Computed values

Q: What does r²SCAN give for LiSr2Fe2N3(110) (#15) (half a layer of N termination above LiSrFe)?
A: The surface energy σ is 1.12 J/m².

Task: estimate the r²SCAN result for a vacancy of Ga next to a vacancy of O in InGaZnO4 (P2/m) (an ordered alloy) (remark: the host may rearrange around v_Ga–v_O(+2); a lower state of v_Ga–v_O(+2) may be missing; the host may rearrange around v_Ga(0); v_Ga can rearrange into a lower defect).
Answer: binding energy of the complex (positive if bound) for V_Ga^0 + V_O^+2 → (V_Ga–V_O)^+2 1.43 eV

Q: What does DD-RSH-CAM give for a F atom occupying a Se lattice site in ordered CdSe0.5S0.5 (#115) (remark: further charges may be stable)?
A: The (+1/-1) CTL above the VBM is 2.23 eV and the (+1/-1) CTL below the CBM is 0.04 eV.

Task: estimate the DD-RSH-CAM result for an interstitial H atom in Sn2(SO4)3 (#2) (remark: further charges may be stable).
Answer: (+1/-1) CTL above the VBM 3.85 eV and (+1/-1) CTL below the CBM 2.55 eV

Q: What does r2SCAN+rVV10 give for Ti2N2BrCl (#25)?
A: The energy cost of exfoliation per unit area (ΔE_exf) is 15.6 meV Å⁻², the energy per atom required to isolate a layer from the bulk is 34 meV per atom, the work function difference ΔΦ between the two faces of the monolayer is 0.39 eV, the single-layer thickness (outermost atoms, center to center) is 5.34 angstrom and the monolayer strain on release from the crystal is 0.0 %.

Task: estimate the r2SCAN with HSE06 band edges result for an interstitial H atom in K2Cd(SeO3)2 (#166) (remark: further charges may be stable).
Answer: ZPL energy for hole capture by the -1 charge state 3.31 eV, reorganisation energy λ for hole capture by a centre of charge -1 1.16 eV, average phonon energy for hole capture in charge state -1 59 meV, classical activation barrier to radiationless hole capture at a centre of charge -1 1.00 eV, emission peak energy for radiative hole capture in charge state -1 2.16 eV and luminescence band width at 300 K for capture of a hole by the defect with charge -1 0.68 eV

Q: What does r2SCAN+U give for the (010) surface of MnSn2NbO8 (Cmmm) (ending in 2 O over MnSn2NbO4)?
A: The surface energy σ is 1.08 J/m².

Q: What does r²SCAN give for the (103) surface of anti-Ruddlesden–Popper Ca4As2O (I4/mmm) (ending in half a plane of Ca over As, from the bulk band edges)?
A: The conduction band minimum below the vacuum level is 0.66 eV.

Task: estimate the r2SCAN+rVV10 result for the (110) surface of Al2BiAs (I-42d) (ending in Al over BiAs).
Answer: depth of empty surface states below the conduction band minimum 0.38 eV and directionally averaged tensile surface stress 0.6 N/m

Task: estimate the r²SCAN result for Ti5CN4(10-110) (#166) (Ti5CN4 termination above Ti5CN4).
Answer: out-of-plane displacement of outer nitrogen atoms (positive away from the slab centre) 0.03 angstrom, out-of-plane displacement of outer titanium atoms (positive away from the slab centre) -0.11 angstrom and out-of-plane displacement of outer carbon atoms (positive away from the slab centre) 0.08 angstrom

Q: What does r2SCAN with HSE06 band edges give for a S atom occupying an O lattice site in LiC2O2 (#12) (site 4h at 0 0.26 0.5)?
A: The (+1/0) CTL above the VBM is 0.58 eV and the donor ionization energy (+1/0) is 3.12 eV.

Task: estimate the r2SCAN with HSE06 band edges result for F on O's site in ScInO3 (R-3) (in the growth that favours it most).
Answer: defect formation enthalpy with the Fermi energy at midgap -0.33 eV

Q: What does r2SCAN with HSE06 band edges give for an As atom occupying a Si lattice site in MgSi2B12 (#62) (site 4c at 0.42 0.25 0.1, in the growth that favours it most)?
A: The defect formation energy at the valence band maximum (q = +1) is -0.71 eV and the defect formation energy at the valence band maximum (q = 0) is 1.84 eV.

Q: What does r²SCAN give for the In–Pd exchange defect in Pd3In7 (#229) (charge: 0)?
A: The energy required to interchange two atoms on nearby lattice sites is 1.93 eV.

Q: What does r2SCAN with HSE06 band edges give for a Cl atom occupying an O lattice site in 3R-YCuO2 (remark: further charges may be stable)?
A: The (+1/0) CTL above the VBM is 2.67 eV, the donor ionization energy (+1/0) is 1.25 eV, the acceptor ionization energy (0/-1) is 2.83 eV and the (0/-1) CTL below the CBM is 1.09 eV.

Q: What does HSE06 give for Fe hopping between interstitial positions in zircon-type ZrSiO4 (q = 0, unpaired electrons: 2)?
A: The migration barrier Em in the [0 0 1] direction is 0.32 eV.